DFT results

Li2HCl (space group R-3m), (11-20) surface, 5.0 Å film by DFT-r2SCAN -> calculated Eg (direct) 4.011 eV